Computed values

α-quartz silicon(IV) oxide [P3221], F(O)–F(O), charge -1, spin 1/2, about C1 symmetry, nucleus: O with 2 Si at 1.58 to 1.70 Å, 1.7 Å from the atom with the most spin
functional: r²SCAN on HSE06 geometries
remark: this charge is never the stable one; in a test radical the isotropic part was over 25% off the all-electron value
isotropic ¹⁷O hyperfine coupling a: -100 MHz
axial ¹⁷O hyperfine coupling b (A∥ = a + 2b): -6.94 MHz

wurtzite ZnO [P63mc], Cu on Zn's site, charge +1, spin 1, about C1 symmetry, nucleus: O with 1 Cu at 1.91 Å and 3 Zn at 1.99 to 2.02 Å, 1.91 Å from the atom with the most spin
functional: HSE06
isotropic ¹⁷O hyperfine coupling a: -6.72 MHz
axial ¹⁷O hyperfine coupling b (A∥ = a + 2b): 5.20 MHz
net spin on the atom (in its Voronoi cell): 0.117 electrons
net s spin on the atom (in its PAW sphere): 0.003 electrons
net p spin on the atom (in its PAW sphere): 0.106 electrons

anatase TiO2 [I41/amd], Cu on Ti's site, charge 0, spin 3/2, about C2v symmetry, nucleus: O with 3 Ti at 1.92 to 2.00 Å, 3.83 Å from the atom with the most spin, mean of 4 alike
functional: DD-PBE0 on HSE06 geometries
remark: a lower, rearranged state exists
isotropic ¹⁷O hyperfine coupling a: -2.54 MHz
axial ¹⁷O hyperfine coupling b (A∥ = a + 2b): -2.45 MHz
quadrupole coupling eQVzz/h of ¹⁷O: -1.16 MHz
net spin on the atom (in its Voronoi cell): 0.042 electrons

monoclinic indium gallium zinc oxide [P2/m], F(i)–F(O), Ga and Zn ordered in rows, charge +1, spin 1/2, on the O site with 2 Ga and 2 Zn at a mean 1.99 Å, about C1 symmetry, nucleus: O with 1 Ga at 1.81 Å and 2 Zn at 2.11 to 2.13 Å, with the most spin
functional: HSE06
isotropic ¹⁷O hyperfine coupling a: -49.8 MHz
axial ¹⁷O hyperfine coupling b (A∥ = a + 2b): -79.3 MHz
quadrupole coupling eQVzz/h of ¹⁷O: -7.01 MHz
field-gradient asymmetry η: 0.43
net spin on the atom (in its Voronoi cell): 0.487 electrons
net s spin on the atom (in its PAW sphere): 0.010 electrons